According to PBEsol, CdSnP2 chalcopyrite has a cell parameter a of 5.887 Å and a unit-cell parameter c of 11.57 Å. In the lab, it shows a = 5.9, c = 11.518 Å (chalcopyrite, 298 K).
At the r²SCAN+D3(BJ) level, the (110) surface of Hf4MoPd [P4/mmm] (11.7 Å film) shows an E_vac − EF of 4.2 eV.
According to LDA, the (110) surface of ScNbCo2Sb2 [Pmn21] (11.3 Å film) (remark: doubtful: it includes the strain energy of another functional's geometry) has a surface energy of 2.4 J/m².
At the PET-OMat-S (machine-learned potential) level, Pt2Cu5 [C2/c, monoclinic] (remark: without LO-TO splitting) shows a highest-frequency Γ mode without LO–TO splitting of 228 1/cm.
According to HSE06, the (100) surface of HfGeSi2O8 [Cmm2] (9.2 Å film) has a computed energy band gap of 2.9 eV.
At the r2SCAN level, an In atom occupying an Ag lattice site in PtAg3 [Pm-3m, cubic] (on 1 of 24 sublattice sites) shows an electronic DOS in a window of about ±0.4 eV centered on the Fermi energy of 0.239 states/eV per atom.
According to HSE06, the (001) facet of Au2Cu [I4/mmm, tetragonal] (d_slab = 5.7 Å) (remark: doubtful: the k-mesh, or the interpolation on it, may be too coarse) has an E_vac − EF of 4.8 eV.
According to MGGAC, ordered Ta0.25Nb0.75W0.75Mo0.25 [R3m, rhombohedral] has an electronic DOS in a window of about ±0.4 eV centered on the Fermi energy of 0.735 states/eV per atom.
According to PBEsol, the (001) surface of TaW [P-1] (9.1 Å film) (remark: doubtful) has an electronic DOS in a window of about ±0.2 eV centered on the Fermi energy of 0.754 states/eV per atom.
At the r²SCAN+rVV10 level, a Li atom occupying a Zr lattice site (3-fold site) in hexagonal ZrO (on 1 of 18 sublattice sites) shows an electronic DOS in a window of about ±0.4 eV centered on the Fermi energy of 0.237 states/eV per atom.
According to r2SCAN, the (010) facet of Co7Ga3 [C2/m, monoclinic] (d_slab = 6.0 Å) has a total magnetic moment per atom of 1.1 μB per atom.
At the r2SCAN level, a neutral Mg-on-Au antisite in MgAu2Bi [P4/mmm] (32-atom cell) shows an average nearest-neighbor outward relaxation at the defect site of -0.032 Å and a maximum host-atom displacement Δr_max of 0.286 Å.
At the HSE06 level, BeZn4S5 [I-4m2] (remark: doubtful: it includes the strain energy of another functional's geometry) shows a formation energy per atom of -1.0 eV per atom.
At the HSE06 level, a neutral vacancy on the Ca sublattice in Ca2LaCu4Ga2 [C2/m, monoclinic] (27-atom supercell) shows an electronic DOS in a window of about ±0.4 eV centered on the Fermi energy of 0.426 states/eV per atom.
According to PET-OMAD-S (machine-learned potential), a Sb atom occupying a Sn lattice site in ScAgSn [P63mc, hexagonal] (on 1 of 12 sublattice sites) has a substitution energy of 0.0 eV.
According to optB88-vdW, TiNi [Cmcm, orthorhombic] has an electronic DOS in a window of about ±0.4 eV centered on the Fermi energy of 1.020 states/eV per atom.
According to r²SCAN+D3(BJ), a neutral vacancy on the Ga sublattice (site 3 of 3) in In4Ga3As7 [P1, triclinic] (28-atom cell, chemical potentials of the pure elements) (remark: doubtful: it includes the strain energy of another functional's geometry) has a defect formation enthalpy ΔHf of 3.8 eV.
According to PBEsol, the (100) facet of In2AlAsSb2 [I-4m2, tetragonal] (d_slab = 4.4 Å) has an ionisation energy of 4.9 eV.
According to r²SCAN+D4+SOC, a neutral vacancy on the In sublattice (site 3 of 4) in ordered In0.8Al0.2P0.2Sb0.8 [Cm, monoclinic] (30-atom cell, chemical potentials of the pure elements) (remark: doubtful: it includes the strain energy of another functional's geometry) has a defect formation enthalpy ΔHf of 2.7 eV.
At the PBEsol+DMFT level, the (11-20) facet of CrNbCN [R3m, rhombohedral] (d_slab = 9.2 Å) shows a largest paramagnetic-state d-shell local moment at long times of 1.414 Bohr magnetons and an instantaneous d-shell moment (maximum over sites) of 2.271 Bohr magnetons.
According to r2SCAN, a N atom occupying an O lattice site (next to 3 Cd and 1 Zn) in ordered Cd0.5Zn0.5O [R3m, rhombohedral] (on 1 of 16 sublattice sites) has a cell parameter a of 3.355 Å, a unit-cell parameter c of 34.20 Å, a mean dopant–neighbour distance over the 4 closest atoms of 2.098 Å and a relative change in mean atomic volume of 0.036 %.
At the PBEsol level, a neutral vacancy on the B sublattice in MnB2 [P6/mmm, hexagonal] (24-atom supercell) shows an electronic DOS in a window of about ±0.4 eV centered on the Fermi energy of 0.342 states/eV per atom, a total spin moment per cell of 0.000 Bohr magnetons and a highest spin moment of any atom of 2.064 Bohr magnetons.
At the LDA level, ordered AgInTe0.25Se1.75 [P1, triclinic] (remark: doubtful: it includes the strain energy of another functional's geometry) shows a mixing energy relative to AgInTe2 and AgInSe2 in the P21 structure of 1.871 meV/atom.
At the DD-r²SCANH level, a Sb atom occupying a Cd lattice site (site 3 of 3) in MgCd6Te7 [Cm, monoclinic] (on 1 of 12 sublattice sites) shows a computed widest DOS gap near the Fermi level EF of 1.357 eV, a computed energy separation between the highest filled and lowest empty states of 1.357 eV, a total spin moment per cell of 1 Bohr magnetons and a highest spin moment of any atom of 0.436 Bohr magnetons.
At the PBEsol level, a Si atom occupying a Cu lattice site in 2H-YCuO2 [P63/mmc, hexagonal] (x_Si = 12.5%) (remark: doubtful) shows a total spin moment per cell of 0.498 Bohr magnetons and a highest spin moment of any atom of 0.044 Bohr magnetons.
According to optB88-vdW, MgLi2SiSe2S2 [C2, monoclinic] has a B0 of 41 GPa.
According to TM, a neutral Te vacancy in IrBiTe [P213] (48-atom cell, from the pure elements) (remark: doubtful: it includes the strain energy of another functional's geometry) has a defect formation enthalpy ΔHf of 4.2 eV.
According to r2SCAN, Au substituting for Si in Fe3Si [Fm-3m] (1 in 8) has a cell parameter a of 5.678 Å, a mean dopant–neighbour distance over the 8 closest atoms of 2.549 Å and a relative change in mean atomic volume of 3.033 %.
At the r²SCAN+rVV10+SOC level, Ba3Sr3Sn2PbGe3 [C2] (remark: doubtful: it includes the strain energy of another functional's geometry) shows a formation energy per atom of -0.8 eV per atom.
At the r²SCAN+SOC level, Y5PdTe4 [I4/m, tetragonal] shows a V/N of 29 Å³/atom.
At the DD-r²SCANH level, a neutral Li interstitial in MnAt2 [C2/m] (36-atom cell) shows a computed widest DOS gap near the Fermi level EF of 2.597 eV, a total spin moment per cell of 1 Bohr magnetons and a highest spin moment of any atom of 4.580 Bohr magnetons.
According to HSE06, Y5S7 [C2/m, monoclinic] has an electronic DOS in a window of about ±0.4 eV centered on the Fermi energy of 0.123 states/eV per atom.